First-principles data

* PbZrO3 (Pbam), ruthenium interstitial: DD-RSH-CAM (remark: this charge state isn't settled) nearest-neighbor Ru-O distance (charge state -2) 2.10 Å, nearest-neighbor Ru-O distance (charge state -4) 2.11 Å
* rhombohedral LaAlO3, ruthenium interstitial: r2SCAN nearest-neighbor Ru-O distance (charge state 0) 2.09 Å